DFT results

Within r2SCAN+rVV10, La₃Pt₄Zn₄ in Immm is found to have a bulk modulus of 107 GPa.
Within DFT (PBEsol), HfTa₅Mo₆ in Immm is found to have a bulk modulus of 231 GPa.
Ba2Zr7O16 in R-3 was studied in r2SCAN+rVV10, where its bulk modulus equals 191 GPa.
Within r2SCAN meta-GGA, Fe₂Co₅Ni₅ in P4/mmm is found to have a bulk modulus of 205 GPa.
Within r2SCAN meta-GGA, La₃SnN in Pm-3m is found to have a bulk modulus of 75 GPa.
Within r2SCAN meta-GGA, CaScIn₆ in P4/mmm is found to have a bulk modulus of 52 GPa.
Within r2SCAN+rVV10, HfGeSe in P4/nmm is found to have a bulk modulus of 121 GPa.
WC-type ZrSe was studied in DFT (PBEsol), where its bulk modulus equals 132 GPa.
CuGaTeS in I2₁2₁2₁ was studied in r2SCAN meta-GGA, where its bulk modulus equals 66 GPa.
Within r2SCAN+rVV10, SrPd₄Bi₁₂ in Im-3 is found to have a bulk modulus of 70 GPa.
Within r2SCAN+rVV10, AgSe2 in Pa-3 is found to have a bulk modulus of 63 GPa.
Within r2SCAN+rVV10, AgPt₂Se₄ in P2/m is found to have a bulk modulus of 81 GPa.
V₁₅CoC₈ in Cm was studied in r2SCAN meta-GGA, where its bulk modulus equals 228 GPa.
Ac₃VN₅ in I4/mcm was studied in r2SCAN meta-GGA, where its bulk modulus equals 122 GPa.
Within r2SCAN meta-GGA, MnFe₁₄Co in Cmmm is found to have a bulk modulus of 170 GPa.
Ge₆SiO₈ in F-43m was studied in r2SCAN+rVV10, where its bulk modulus equals 46 GPa.
Within r2SCAN meta-GGA, AgPtAsS₂ in Cmc2₁ is found to have a bulk modulus of 102 GPa.
Ti₃Se₂S₄ in P3m1 was studied in r2SCAN+D4, where its bulk modulus equals 37 GPa.
SrNi₃ in R-3m was studied in DFT (PBEsol), where its bulk modulus equals 105 GPa.
Within r2SCAN meta-GGA, Rh₂Zn₃Sn₂ in P6₃/mmc is found to have a bulk modulus of 119 GPa.
Within r2SCAN meta-GGA, Fe₇Co₂₄As in Pm-3m is found to have a bulk modulus of 200 GPa.
HoFe4Al8 in I4/mmm was studied in r2SCAN meta-GGA, where its bulk modulus equals 120 GPa.
In2BiTe in P-3m1 was studied in r2SCAN+rVV10, where its bulk modulus equals 28 GPa.
Within r2SCAN meta-GGA, HfTi₄N in C2/c is found to have a bulk modulus of 141 GPa.